{"compound": "Ga7Ca", "space_group": "No. 12", "method": "r2SCAN", "plasma frequency ωp [eV]": 5.91, "root-mean-square Fermi velocity [×10⁵ m/s]": 9.66, "electrical resistivity times electron MFP [×10⁻¹⁶ Ω m²]": 14.5, "smallest principal plasma frequency [eV]": 5.07, "maximum plasma frequency [eV]": 7.19, "resistivity scaling figure of merit ρλ for the best axis [×10⁻¹⁶ Ω m²]": 10.4}
{"compound": "ordered AgTe0.5Se1.5", "space_group": "No. 9", "method": "r2SCAN+rVV10", "plasma frequency ωp [eV]": 0.70, "root-mean-square Fermi velocity [×10⁵ m/s]": 3.03, "electrical resistivity times electron MFP [×10⁻¹⁶ Ω m²]": 327, "smallest principal plasma frequency [eV]": 0.37, "maximum plasma frequency [eV]": 0.83, "resistivity scaling figure of merit ρλ for the best axis [×10⁻¹⁶ Ω m²]": 239}
{"compound": "Al3OsY10", "space_group": "No. 194", "method": "r2SCAN", "plasma frequency ωp [eV]": 1.54, "root-mean-square Fermi velocity [×10⁵ m/s]": 1.76, "electrical resistivity times electron MFP [×10⁻¹⁶ Ω m²]": 41.6, "smallest principal plasma frequency [eV]": 1.41, "maximum plasma frequency [eV]": 1.60, "resistivity scaling figure of merit ρλ for the best axis [×10⁻¹⁶ Ω m²]": 38.4}
{"compound": "Au6PdBa2Si", "space_group": "No. 166", "method": "r2SCAN", "plasma frequency ωp [eV]": 3.88, "root-mean-square Fermi velocity [×10⁵ m/s]": 6.04, "electrical resistivity times electron MFP [×10⁻¹⁶ Ω m²]": 21.3, "smallest principal plasma frequency [eV]": 3.02, "maximum plasma frequency [eV]": 4.24, "resistivity scaling figure of merit ρλ for the best axis [×10⁻¹⁶ Ω m²]": 18.4}
{"compound": "Ni7Y3B2", "space_group": "No. 166", "method": "r2SCAN", "plasma frequency ωp [eV]": 3.01, "root-mean-square Fermi velocity [×10⁵ m/s]": 2.76, "electrical resistivity times electron MFP [×10⁻¹⁶ Ω m²]": 16.4, "smallest principal plasma frequency [eV]": 2.74, "maximum plasma frequency [eV]": 3.50, "resistivity scaling figure of merit ρλ for the best axis [×10⁻¹⁶ Ω m²]": 13.4}
{"compound": "Ti2Ni-type RhHf2", "method": "r2SCAN", "plasma frequency ωp [eV]": 2.19, "root-mean-square Fermi velocity [×10⁵ m/s]": 2.20, "electrical resistivity times electron MFP [×10⁻¹⁶ Ω m²]": 23.6}
{"compound": "AuNi2FeN", "space_group": "No. 123", "method": "r2SCAN", "plasma frequency ωp [eV]": 3.17, "root-mean-square Fermi velocity [×10⁵ m/s]": 2.79, "electrical resistivity times electron MFP [×10⁻¹⁶ Ω m²]": 14.8, "smallest principal plasma frequency [eV]": 2.52, "maximum plasma frequency [eV]": 3.45, "resistivity scaling figure of merit ρλ for the best axis [×10⁻¹⁶ Ω m²]": 12.6}
{"compound": "La8P3OSe4", "space_group": "No. 166", "method": "r2SCAN+rVV10", "plasma frequency ωp [eV]": 3.03, "root-mean-square Fermi velocity [×10⁵ m/s]": 4.77, "electrical resistivity times electron MFP [×10⁻¹⁶ Ω m²]": 27.6, "smallest principal plasma frequency [eV]": 2.65, "maximum plasma frequency [eV]": 3.20, "resistivity scaling figure of merit ρλ for the best axis [×10⁻¹⁶ Ω m²]": 25.3}
{"compound": "InAgLa2", "space_group": "No. 25", "method": "r2SCAN", "plasma frequency ωp [eV]": 2.72, "root-mean-square Fermi velocity [×10⁵ m/s]": 2.75, "electrical resistivity times electron MFP [×10⁻¹⁶ Ω m²]": 20.5, "smallest principal plasma frequency [eV]": 2.02, "maximum plasma frequency [eV]": 3.43, "resistivity scaling figure of merit ρλ for the best axis [×10⁻¹⁶ Ω m²]": 14.0}
{"compound": "PaPuSe4", "space_group": "P4/mmm", "method": "r2SCAN+rVV10", "plasma frequency ωp [eV]": 0.47, "root-mean-square Fermi velocity [×10⁵ m/s]": 1.46, "electrical resistivity times electron MFP [×10⁻¹⁶ Ω m²]": 394, "smallest principal plasma frequency [eV]": 0.46, "maximum plasma frequency [eV]": 0.47, "resistivity scaling figure of merit ρλ for the best axis [×10⁻¹⁶ Ω m²]": 389}
{"compound": "ZnPt5Y4", "space_group": "No. 12", "method": "r2SCAN", "plasma frequency ωp [eV]": 3.38, "root-mean-square Fermi velocity [×10⁵ m/s]": 4.38, "electrical resistivity times electron MFP [×10⁻¹⁶ Ω m²]": 21.4, "smallest principal plasma frequency [eV]": 2.59, "maximum plasma frequency [eV]": 3.91, "resistivity scaling figure of merit ρλ for the best axis [×10⁻¹⁶ Ω m²]": 17.5}
{"compound": "Ag2AuF", "space_group": "R3m", "method": "r2SCAN", "plasma frequency ωp [eV]": 5.85, "root-mean-square Fermi velocity [×10⁵ m/s]": 11.5, "electrical resistivity times electron MFP [×10⁻¹⁶ Ω m²]": 16.9, "smallest principal plasma frequency [eV]": 2.48, "maximum plasma frequency [eV]": 6.95, "resistivity scaling figure of merit ρλ for the best axis [×10⁻¹⁶ Ω m²]": 12.2}
{"compound": "W3Ti2As4", "space_group": "No. 8", "method": "r2SCAN", "plasma frequency ωp [eV]": 1.86, "root-mean-square Fermi velocity [×10⁵ m/s]": 2.66, "electrical resistivity times electron MFP [×10⁻¹⁶ Ω m²]": 40.0, "smallest principal plasma frequency [eV]": 1.74, "maximum plasma frequency [eV]": 1.93, "resistivity scaling figure of merit ρλ for the best axis [×10⁻¹⁶ Ω m²]": 37.6}
{"compound": "SnRuSc2C", "space_group": "No. 123", "method": "r2SCAN", "plasma frequency ωp [eV]": 5.07, "root-mean-square Fermi velocity [×10⁵ m/s]": 5.71, "electrical resistivity times electron MFP [×10⁻¹⁶ Ω m²]": 11.3, "smallest principal plasma frequency [eV]": 4.77, "maximum plasma frequency [eV]": 5.64, "resistivity scaling figure of merit ρλ for the best axis [×10⁻¹⁶ Ω m²]": 8.81}
{"compound": "Zr4CN3", "space_group": "No. 166", "method": "r2SCAN", "plasma frequency ωp [eV]": 6.79, "root-mean-square Fermi velocity [×10⁵ m/s]": 8.68, "electrical resistivity times electron MFP [×10⁻¹⁶ Ω m²]": 9.75, "smallest principal plasma frequency [eV]": 5.97, "maximum plasma frequency [eV]": 7.17, "resistivity scaling figure of merit ρλ for the best axis [×10⁻¹⁶ Ω m²]": 8.90}
{"compound": "SnZnAg2", "space_group": "No. 123", "method": "r2SCAN", "plasma frequency ωp [eV]": 8.38, "root-mean-square Fermi velocity [×10⁵ m/s]": 13.0, "electrical resistivity times electron MFP [×10⁻¹⁶ Ω m²]": 9.39, "smallest principal plasma frequency [eV]": 8.18, "maximum plasma frequency [eV]": 8.47, "resistivity scaling figure of merit ρλ for the best axis [×10⁻¹⁶ Ω m²]": 9.13}
{"compound": "AlNiTa", "space_group": "No. 38", "method": "r2SCAN", "plasma frequency ωp [eV]": 1.88, "root-mean-square Fermi velocity [×10⁵ m/s]": 1.60, "electrical resistivity times electron MFP [×10⁻¹⁶ Ω m²]": 24.1, "smallest principal plasma frequency [eV]": 1.30, "maximum plasma frequency [eV]": 2.11, "resistivity scaling figure of merit ρλ for the best axis [×10⁻¹⁶ Ω m²]": 19.2}
{"compound": "RhNiScSi3", "space_group": "No. 139", "method": "r2SCAN", "plasma frequency ωp [eV]": 3.60, "root-mean-square Fermi velocity [×10⁵ m/s]": 4.67, "electrical resistivity times electron MFP [×10⁻¹⁶ Ω m²]": 18.3, "smallest principal plasma frequency [eV]": 2.91, "maximum plasma frequency [eV]": 3.90, "resistivity scaling figure of merit ρλ for the best axis [×10⁻¹⁶ Ω m²]": 15.4}
{"compound": "U5Re3C8", "space_group": "P4/mbm", "method": "r2SCAN", "plasma frequency ωp [eV]": 1.64, "root-mean-square Fermi velocity [×10⁵ m/s]": 1.54, "electrical resistivity times electron MFP [×10⁻¹⁶ Ω m²]": 30.3, "smallest principal plasma frequency [eV]": 1.48, "maximum plasma frequency [eV]": 1.92, "resistivity scaling figure of merit ρλ for the best axis [×10⁻¹⁶ Ω m²]": 21.8}
{"compound": "Sn4NiFe", "space_group": "No. 124", "method": "r2SCAN", "plasma frequency ωp [eV]": 4.43, "root-mean-square Fermi velocity [×10⁵ m/s]": 6.66, "electrical resistivity times electron MFP [×10⁻¹⁶ Ω m²]": 18.4, "smallest principal plasma frequency [eV]": 4.40, "maximum plasma frequency [eV]": 4.45, "resistivity scaling figure of merit ρλ for the best axis [×10⁻¹⁶ Ω m²]": 18.1}
{"compound": "epsilon′-FeH", "method": "r2SCAN", "plasma frequency ωp [eV]": 5.26, "root-mean-square Fermi velocity [×10⁵ m/s]": 3.87, "electrical resistivity times electron MFP [×10⁻¹⁶ Ω m²]": 8.78, "smallest principal plasma frequency [eV]": 4.69, "maximum plasma frequency [eV]": 6.25, "resistivity scaling figure of merit ρλ for the best axis [×10⁻¹⁶ Ω m²]": 7.54}
{"compound": "AuAg3Pd4", "space_group": "No. 139", "method": "r2SCAN", "plasma frequency ωp [eV]": 6.16, "root-mean-square Fermi velocity [×10⁵ m/s]": 7.78, "electrical resistivity times electron MFP [×10⁻¹⁶ Ω m²]": 11.2, "smallest principal plasma frequency [eV]": 6.11, "maximum plasma frequency [eV]": 6.26, "resistivity scaling figure of merit ρλ for the best axis [×10⁻¹⁶ Ω m²]": 10.9}
{"compound": "SrRh2GeP", "space_group": "I4mm", "method": "r2SCAN", "plasma frequency ωp [eV]": 3.82, "root-mean-square Fermi velocity [×10⁵ m/s]": 5.21, "electrical resistivity times electron MFP [×10⁻¹⁶ Ω m²]": 18.4, "smallest principal plasma frequency [eV]": 3.50, "maximum plasma frequency [eV]": 3.98, "resistivity scaling figure of merit ρλ for the best axis [×10⁻¹⁶ Ω m²]": 17.1}
{"compound": "LaPt4ZnAl2", "space_group": "R-3m", "method": "r2SCAN", "plasma frequency ωp [eV]": 4.91, "root-mean-square Fermi velocity [×10⁵ m/s]": 6.70, "electrical resistivity times electron MFP [×10⁻¹⁶ Ω m²]": 14.9, "smallest principal plasma frequency [eV]": 3.33, "maximum plasma frequency [eV]": 5.54, "resistivity scaling figure of merit ρλ for the best axis [×10⁻¹⁶ Ω m²]": 12.0}